crystal; space group; system; theory; result
CuRu2Ti3; P4/mmm, #123; -; DFT (r2SCAN); DOS within ~0.4 eV of EF 0.634 states/eV per atom
SrPdIn; Pnma; -; DFT-PBEsol; DOS within ~0.4 eV of EF 0.517 states/eV per atom
W5Ta4; I4/mmm, #139; -; r2SCAN-L; DOS within ~0.4 eV of EF 0.695 states/eV per atom
IrTi; Cmcm, #63; -; LDA (VWN); DOS within ~0.4 eV of EF 0.815 states/eV per atom
InNiRhZr; F-43m, #216; -; DFT (r2SCAN); DOS within ~0.4 eV of EF 0.752 states/eV per atom
Zn4SnGeSi2As8; P1; -; AM05; DOS within ~0.4 eV of EF 0.103 states/eV per atom
YLa3Ba4Te8; R-3m, #166; neutral Te vacancy (next to 3 Ba and 3 La), cell size N_atoms = 32; hybrid DFT (HSE06); DOS within ~0.4 eV of EF 0.452 states/eV per atom
Ni5PdFe4Mn2; P2/m, #10; Re incorporated on the Mn sublattice, 1 out of 4; DFT-PBEsol; "DOS within ~0.4 eV of EF 0.973 states/eV per atom; spin polarization near the Fermi level -5.80 %; net spin magnetization integrated over the cell 33 Bohr magnetons; largest atomic spin magnetic moment 2.991 Bohr magnetons"
Zn4Pd2Pt3; P-3m1, #164; neutral Pd vacancy, cell size N_atoms = 36; DFT (LDA); DOS within ~0.4 eV of EF 0.315 states/eV per atom
L12 Pt3In; Pm-3m; Bi substituting for In, 1 in 8; optB88-vdW; DOS within ~0.4 eV of EF 0.648 states/eV per atom
Sn2RhCo3Sc2; Fmmm, #69; -; DFT (r2SCAN); "DOS within ~0.4 eV of EF 0.300 states/eV per atom; spin polarization near the Fermi level 37.06 %; arithmetic mean of the Voigt and Reuss shear moduli 73.71 GPa; Hill-averaged Young's modulus 187.8 GPa; largest atomic spin magnetic moment 1.127 Bohr magnetons; ΔE_mix vs. P4/mmm ScCo2Sn and P4/mmm ScRh2Sn 1.401 meV atom⁻¹"
ordered PtSe1.2Te0.8; P-3m1, #164; P incorporated on the Te sublattice (site 2 of 2), 1 out of 12; optB88-vdW; DOS within ~0.4 eV of EF 0.339 states/eV per atom
W3TaS8; Imm2, #44; neutral W vacancy (site 2 of 2), cell size N_atoms = 24; r2SCAN+D3(BJ); DOS within ~0.4 eV of EF 0.213 states/eV per atom
Ta2PtS2Se4; -; ultrathin sheet; DFT (r2SCAN); DOS within ~0.4 eV of EF 0.133 states/eV per atom
Rh5Ru4; I4/mmm, #139; neutral Rh vacancy (next to 6 Rh and 6 Ru), cell size N_atoms = 27; DFT-PBEsol; DOS within ~0.4 eV of EF 1.082 states/eV per atom
NiSr3Ca; Fmm2, #42; -; DFT (r2SCAN); DOS within ~0.4 eV of EF 0.665 states/eV per atom
A15 Cr3Ge; -; Cu incorporated on the Ge sublattice, 1 out of 8; OFR2; DOS within ~0.4 eV of EF 0.741 states/eV per atom
AlPt7Ge2; I4/mmm, #139; -; DFT-PBEsol; DOS within ~0.4 eV of EF 0.423 states/eV per atom
In2RhS4; Imma, #74; P incorporated on the S sublattice (next to 3 In and 1 Rh), 1 out of 16; hybrid DFT (HSE06); DOS within ~0.4 eV of EF 0.207 states/eV per atom
NiRh7; Fm-3m, #225; neutral Rh vacancy (next to 2 Ni and 10 Rh), cell size N_atoms = 32; OFR2; "DOS within ~0.4 eV of EF 1.427 states/eV per atom; spin polarization near the Fermi level -1.70 %; largest atomic spin magnetic moment 0.832 Bohr magnetons"
Ga3Pd4Y2Ge; P-4m2, #115; neutral Pd antisite on the Ga site (5-fold site), cell size N_atoms = 30; DFT-PBEsol; DOS within ~0.4 eV of EF 0.513 states/eV per atom
NiAl2O4 (nickel aluminum oxide); I41/amd, #141; P incorporated on the Al sublattice, 1 out of 8; hybrid DFT (HSE06); "DOS within ~0.4 eV of EF 0.025 states/eV per atom; spin polarization near the Fermi level -99.99 %; net spin magnetization integrated over the cell 6 Bohr magnetons; largest atomic spin magnetic moment 1.441 Bohr magnetons"
L21 GaCo2Fe; -; Sn incorporated on the Co sublattice, 1 out of 16; DFT (r2SCAN); "DOS within ~0.4 eV of EF 0.328 states/eV per atom; spin polarization near the Fermi level -4.27 %; net spin magnetization integrated over the cell 43.82 Bohr magnetons; largest atomic spin magnetic moment 3.070 Bohr magnetons"
D019 Ir3W; P63/mmc, #194; Y incorporated on the W sublattice, 25% Y doping; DFT (r2SCAN); DOS within ~0.4 eV of EF 0.432 states/eV per atom